Computed values

Crystal & Space group & Theory & Result \\
\hline
TcOF$_2$ & Pnna & r²SCAN & m*$_h$,b 0.86 mₑ; m$_h$* along c 11 mₑ; hole effective mass along a 26 mₑ \\
TmSCl & Pmmn & r²SCAN+rVV10 & m*$_h$,b 0.40 mₑ; hole effective mass along a 0.83 mₑ \\
LiFeGe$_2$O$_6$ & C2/c & r²SCAN+U & hole band mass in a direction inclined at 22° to [001] 5.6 mₑ; m*$_h$,b 7.7 mₑ; effective hole mass 11° away from the [101] direction 14 mₑ \\
LaGeSe$_3$ & P2$_1$/c & r²SCAN+rVV10 & effective hole mass 20° away from the [101] direction 0.60 mₑ; m*$_h$,b 1.4 mₑ; effective hole mass 13° away from the [10$\bar{1}$] direction 1.5 mₑ \\
CsRb$_2$GaO$_3$ & C2/m & r²SCAN & effective hole mass 12° away from the [101] direction 7.8 mₑ; effective hole mass 16° away from the [10$\bar{1}$] direction 12 mₑ; m*$_h$,b 22 mₑ \\
NaTlNpS3 & P21/m & r²SCAN+rVV10 & hole effective mass along a 0.60 mₑ; m*$_h$,b 1.2 mₑ \\
C$_{12}$H$_8$ClNO$_5$S & P$\bar{1}$ & r²SCAN+rVV10 & hole effective mass m$_h$* at 13° from [010] 4.4 mₑ; m* of holes at 14° from the normal to (100) 7.8 mₑ \\
C$_7$H$_{13}$CoN$_6$ & P2$_1$/m & r²SCAN+rVV10 & hole effective mass along a 2.8 mₑ; m*$_h$,b 4.6 mₑ; hole effective mass perpendicular to the ab plane 46 mₑ \\
caesium hydrogen sulfate & No. 14 & r²SCAN & hole band mass in a direction inclined at 8° to [001] 26 mₑ \\
C11H7Br2N5O6 & P-1 & r²SCAN+rVV10 & m$_h$ at 2° to [100] 1.7 mₑ; effective hole mass along a direction tilted 6° from the normal to the a–b plane 22 mₑ \\
PbCuSF & P4/nmm & r²SCAN & hole effective mass in the ab plane 0.88 mₑ; m$_h$* along c 46 mₑ \\
Tl5I2Br3 & C2/m & r²SCAN+rVV10 & effective hole mass 16° away from the [101] direction 0.45 mₑ; effective hole mass 8° away from the [10$\bar{1}$] direction 0.52 mₑ; m*$_h$,b 0.86 mₑ \\